harmonic transition-state theory on optB88-vdW//rev-vdW-DF2 gives the step TaI<sub>5</sub>* + Al* → TaI<sub>4</sub>* + AlI* on Al<sub>3</sub>Ta(110) with Al termination (remark: the same calculation in rev-vdW-DF2 missed its lab check on barriers; the surface itself rearranges; close to its periodic image, so may depend on the cell's size) a log10 of the reverse rate constant in s⁻¹ at 300 °C, per site at unit coverages of 3.2. harmonic transition-state theory on RPBE//rev-vdW-DF2 gives the hydrogenation of hfac* by CH<sub>3</sub>OH* to hfacH* and CH<sub>3</sub>O* on Ru(0001) (Hhfac: hexafluoroacetylacetone (enol), hfac: hexafluoroacetylacetonate) a log10 of the reverse rate constant in s⁻¹ at 300 °C, per site at unit coverages of 9.6. harmonic transition-state theory on RPBE//rev-vdW-DF2 gives the reaction N2* → 2 N* on Mo(110) precovered with 5.3 CN per nm² (1.12 nm² cell) (remark: the layer rearranges into a higher form than its reference, and a lower one may exist) a log10 of the reverse rate constant in s⁻¹ at 300 °C, per site at unit coverages of -10.3. harmonic transition-state theory on RPBE//rev-vdW-DF2 predicts that the surface step BHOC(CH<sub>3</sub>)(CHC(CH<sub>3</sub>)(O))* → BOC(CH<sub>3</sub>)(CHC(CH<sub>3</sub>)(O))* + H* on the Rh(111) surface has a log10 of the reverse rate constant in s⁻¹ at 300 °C, per site at unit coverages of 11.0. harmonic transition-state theory on optB88-vdW//rev-vdW-DF2 gives the reaction ring-C6* → chain-C6* on Si-terminated tetragonal MoSi2(112) (chain-C6: a chain of bare carbon atoms, ring-C6: a ring of bare carbon atoms) (remark: the same calculation in rev-vdW-DF2 missed its lab check on barriers; the surface itself rearranges) a log10 of the reverse rate constant in s⁻¹ at 300 °C of -11.7. harmonic transition-state theory on r²SCAN+rVV10//rev-vdW-DF2 gives SiCl<sub>2</sub>I<sub>2</sub>(ads) → SiCl<sub>2</sub>I(ads) + I(ads) on Si-terminated TaSi<sub>2</sub>(10-12) (remark: the same calculation in rev-vdW-DF2 missed its lab check on barriers; the surface itself rearranges) a log10 of the reverse rate constant in s⁻¹ at 300 °C, per site at unit coverages of -3.8. harmonic transition-state theory on optB88-vdW//rev-vdW-DF2 predicts that the reaction TiCpCl3* + H* → TiCl3* + CpH* on N/Ti-terminated TiN(100) (remark: the same calculation in rev-vdW-DF2 missed its lab check on barriers; the saddle is only one stage's, and another may be higher; DFT didn't follow the whole path) has a log10 of the reverse rate constant in s⁻¹ at 300 °C, per site at unit coverages of 10.9. harmonic transition-state theory on rev-vdW-DF2 predicts that the Ir(111) surface step O<sub>3</sub>(a) → O<sub>2</sub>(a) + O(a) (1.2 MeCp/nm² preadsorbed) (1.61 nm² of surface per periodic cell) (remark: this method missed its lab check on clean surfaces' barriers; no saddle, as the path falls straight to the products) has a log10 of the reverse rate constant in s⁻¹ at 300 °C, per site at unit coverages of -5.2 and a log10 of the unblocked reaction probability per gas-surface encounter at 300 °C (no blocking by the layer) of 0.0. harmonic transition-state theory on optB88-vdW//rev-vdW-DF2 predicts that the reaction SiC* → C* + Si* on Co/Si-terminated CoSi(100) (remark: the same calculation in rev-vdW-DF2 missed its lab check on barriers; the surface itself rearranges) has a log10 of the reverse rate constant in s⁻¹ at 300 °C, per site at unit coverages of 9.6. harmonic transition-state theory on optB88-vdW//rev-vdW-DF2 predicts that the reaction NH3* + O* → NH2* + OH* on Si-terminated NiSi2(111) (remark: the same calculation in rev-vdW-DF2 missed its lab check on barriers; no saddle, as the path falls straight to the products) has a log10 of the reverse rate constant in s⁻¹ at 300 °C, per site at unit coverages of 3.1. harmonic transition-state theory on rev-vdW-DF2 predicts that *OSiO → *SiO + *O on theta-CuAl<sub>2</sub>(001) (Al-terminated) (remark: this method missed its lab check on barriers) has a log10 of the reverse rate constant in s⁻¹ at 300 °C, per site at unit coverages of 5.9. harmonic transition-state theory on RPBE//rev-vdW-DF2 predicts that the reaction CN* → C* + N* on Si-terminated CoSi2(111) (remark: the surface itself rearranges; a much lower path may exist) has a log10 of the reverse rate constant in s⁻¹ at 300 °C, per site at unit coverages of 9.5. harmonic transition-state theory on r²SCAN+rVV10//rev-vdW-DF2 predicts that the reaction Ti(C2H5)CpCl2* → TiCpCl2* + C2H5* on Al-terminated Al3Ti(110) (remark: the same calculation in rev-vdW-DF2 missed its lab check on barriers; may include the slab's own magnetism; the barrier may be far too high, as the path may not begin at the reactant's lowest pose) has a log10 of the reverse rate constant in s⁻¹ at 300 °C, per site at unit coverages of -1.7. harmonic transition-state theory on RPBE//rev-vdW-DF2 gives the elementary step C<sub>2</sub>H<sub>6</sub>* → C<sub>2</sub>H<sub>5</sub>* + H* at the Si/Ti-terminated (0001) surface of Ti<sub>5</sub>Si<sub>3</sub> (remark: its magnetic state may differ from rev-vdW-DF2's; the program warned about an electronic state) a log10 of the reverse rate constant in s⁻¹ at 300 °C, per site at unit coverages of -5.4 and a log₁₀ of the surface reaction probability per collision from the gas phase at 300 °C of -10.6. harmonic transition-state theory on r²SCAN+rVV10//rev-vdW-DF2 predicts that the reaction NbCp(CO)3* → Nb(CO)3* + (Cp)* on Si-terminated NbSi2(10-12) (remark: the same calculation in rev-vdW-DF2 missed its lab check on barriers; the saddle has no imaginary mode on a rigid slab; the surface itself rearranges; the barrier may be too low, as DFT didn't follow the whole path; the barrier may be far too high, as the path may not begin at the reactant's lowest pose; DFT didn't follow the whole path) has a log10 of the reverse rate constant in s⁻¹ at 300 °C, per site at unit coverages of 0.0. harmonic transition-state theory on r²SCAN+rVV10//rev-vdW-DF2 predicts that the dissociation step Ti(CH<sub>2</sub>)Cl<sub>3</sub>(a) → TiCl<sub>3</sub>(a) + CH<sub>2</sub>(a) on the Si-terminated C49-TiSi<sub>2</sub>(021) slab (bulk cell with a < c < b) (remark: the same calculation in rev-vdW-DF2 missed its lab check on barriers; the surface itself rearranges) has a log10 of the reverse rate constant in s⁻¹ at 300 °C, per site at unit coverages of 6.2. harmonic transition-state theory on optB88-vdW//rev-vdW-DF2 gives the reaction Mo((CH3)3CNH2)((CH3)3CN)(NH2)* → Mo((CH3)3CN)(NH2)* + (CH3)3CNH2* on Mo/N-terminated β-Mo2N(001) (remark: the same calculation in rev-vdW-DF2 missed its lab check on barriers; the program warned about an electronic state; the saddle is mainly another motion than the bond's breaking) a log10 of the reverse rate constant in s⁻¹ at 300 °C, per site at unit coverages of 4.8. harmonic transition-state theory on rev-vdW-DF2 predicts that the reaction Si2* → 2 Si* on Al/Rh-terminated RhAl(110) (remark: this method missed its lab check on barriers) has a log10 of the reverse rate constant in s⁻¹ at 300 °C, per site at unit coverages of 11.3. harmonic transition-state theory on RPBE//rev-vdW-DF2 gives the reaction CH3CH2CH3* → CH3CH2CH2* + H* on Si-terminated Mo3Si(110) (remark: the barrier may be too low, as DFT didn't follow the whole path) a log10 of the reverse rate constant in s⁻¹ at 300 °C, per site at unit coverages of 5.4 and a log₁₀ of the surface reaction probability per collision from the gas phase at 300 °C of -16.8. harmonic transition-state theory on RPBE//rev-vdW-DF2 gives the reaction SiF3I* → SiF3* + I* on Si-terminated PtSi(011) (axes b < a < c) a log10 of the reverse rate constant in s⁻¹ at 300 °C, per site at unit coverages of -4.6 and a log₁₀ of the surface reaction probability per collision from the gas phase at 300 °C of -10.3. harmonic transition-state theory on RPBE//rev-vdW-DF2 predicts that the SiClI<sub>2</sub>* → SiI<sub>2</sub>* + Cl* step on the Si-terminated RhSi(011) slab (MnP prototype, axes b < a < c) (remark: a reactant or product has no intact minimum) has a log10 of the reverse rate constant in s⁻¹ at 300 °C, per site at unit coverages of 5.8. harmonic transition-state theory on rev-vdW-DF2 predicts that the reaction NiCl* → Ni* + Cl* on Al/Ni-terminated NiAl(110) precovered with 6.4 CH per nm² (0.94 nm² of surface per periodic cell) (remark: this method missed its lab check on clean surfaces' barriers; the layer rearranges into a lower form than its reference; the surface itself rearranges; the layer has a lower arrangement that the search missed; counts from the reactant's rearranged layer) has a log10 of the reverse rate constant in s⁻¹ at 300 °C, per site at unit coverages of 8.3. harmonic transition-state theory on optB88-vdW//rev-vdW-DF2 predicts that the decomposition of adsorbed Co(cyclo[CCHCHCHCH]) to an adsorbed cobalt atom and adsorbed cyclo[CCHCHCHCH] on the CoAl(110) surface terminated by both aluminum and cobalt (remark: the same calculation in rev-vdW-DF2 missed its lab check on barriers; the program warned about an electronic state; the saddle has no imaginary mode on a rigid slab) has a log10 of the reverse rate constant in s⁻¹ at 300 °C, per site at unit coverages of 11.1. harmonic transition-state theory on optB88-vdW//rev-vdW-DF2 gives the reaction W((CH3)3CN)* → W(CH3C(CH2)(CH3)N)* + H* on W(110) (remark: the same calculation in rev-vdW-DF2 missed its lab check on barriers; the barrier may be far too high, as the path may not begin at the reactant's lowest pose) a log10 of the reverse rate constant in s⁻¹ at 300 °C, per site at unit coverages of -0.3.